Computed values

- BaSrTi2O6 (Amm2), N_O (site 4 of 4), doped with 8.33% nitrogen: DFT (PBEsol) lattice constant a 3.910 Å, lattice constant b 7.910 Å, lattice constant c 8.077 Å, mean distance from the doped site to its 2 nearest neighbours 1.985 Å, change in volume per atom 1.427 %